Calculated properties

Q: What does MS2 give for La<sub>2</sub>Zn<sub>2</sub>GeSn (space group #187)?
A: The calculated energy gap is 0.00 eV.

Task: estimate the LAK result for Ba<sub>2</sub>Sb (barium antimonide) (space group #139) (-1% [110] uniaxial strain) (remark: doubtful).
Answer: average DOS within approximately ±0.2 eV of the Fermi level 0.415 states/eV per atom

Task: estimate the PET-OMAD-S (machine-learned potential) result for TiZr<sub>2</sub>N<sub>3</sub> (titanium zirconium nitride) (space group #194).
Answer: atomic volume 13.0 Å³/atom

Task: estimate the vdW-DF-cx result for ZnIn2 (space group I4/mcm).
Answer: atomic volume 22.1 Å³/atom

Task: estimate the r2SCAN+D4 result for ZnAlBO<sub>4</sub> (space group #82) (-0.8% (001) biaxial strain) (remark: without LO-TO splitting).
Answer: maximum zone-center phonon frequency (no LO-TO splitting) 943 cm^-1

Q: What does PBEsol give for Lu<sub>2</sub>CrO<sub>6</sub> (lutetium chromium oxide) (space group #121) (+3% [110]/[001] shear strain)?
A: The total (electronic + ionic) dielectric constant is 12.9.

Task: estimate the LDA result for MgGe<sub>2</sub>S<sub>2</sub>Se (space group #71).
Answer: E<sub>form</sub> -0.67 eV/atom

Q: What does PBEsol give for Hf2ZrCu (space group P4/mmm)?
A: The electron-phonon resistivity at 300 K is 41.1 μΩ·cm.